Q: What does rev-vdW-DF2 give for the reaction Rh(acac)(CO)2* → Rh(CH3C(O)CHC(CH2)O)(CO)2* + H* on Rh(111) precovered with 10.2 Si per nm² (1.57 nm² cell, acac: acetylacetonate) (remark: this method missed its lab check on clean surfaces' barriers; it binds differently on the clean surface)?
A: The difference in gas-referenced transition-state energy between the covered and clean surfaces (covered − clean) is 0.99 eV.

Task: estimate the RPBE//rev-vdW-DF2 result for the reaction Ru(acac)3* → Ru(CH3C(O)CHC(CH2)O)(acac)2* + H* on Ru(0001) precovered with 7.5 H per nm² (1.59 nm² cell, acac: acetylacetonate).
Answer: difference in gas-referenced transition-state energy between the covered and clean surfaces (covered − clean) 0.51 eV

Q: What does RPBE//rev-vdW-DF2 give for the reaction Mo(PhEt)2* → Mo(cyclo[C(CHCH3)CHCHCHCHCH])(PhEt)* + H* on Mo(110) precovered with 4.6 O per nm² (1.75 nm² cell, PhEt: ethylbenzene)?
A: The difference in gas-referenced transition-state energy between the covered and clean surfaces (covered − clean) is 0.35 eV.

Task: estimate the rev-vdW-DF2 result for the reaction Ir(EtCp)(chd)* → Ir(chd)* + (EtCp)* on Ir(111) precovered with 1.2 (EtCp) per nm² (1.61 nm² cell, chd: 1,3-cyclohexadiene) (remark: this method missed its lab check on clean surfaces' barriers; DFT didn't follow the whole path; the saddle is mainly another motion than the bond's breaking; the clean surface's value is doubtful).
Answer: difference in gas-referenced transition-state energy between the covered and clean surfaces (covered − clean) 0.57 eV